DFT results

[PBEsol] ordered Zr0.75Ti0.25V2N (#107): volume = 12.5 Å³ per atom
[r2SCAN] Pt5Ag3 intermetallic (#38): volume = 15.9 Å³ per atom
[SevenNet-0 (machine-learned potential)] LaSnSbO6 (P-31m): volume = 14.9 Å³ per atom
[r2SCAN] BaAgPdZn2 intermetallic (#22): volume = 22.0 Å³ per atom
[PBEsol] TiPd7Cu4 (P-3m1): volume = 13.6 Å³ per atom
[PBEsol] CsFe2Se3 (Cmcm): volume = 24.4 Å³ per atom
[PBEsol] BaSr2RuSb2O6 (P3m1): volume = 15.6 Å³ per atom
[rev-vdW-DF2] AlTaSeS3 (#12): volume = 20.9 Å³ per atom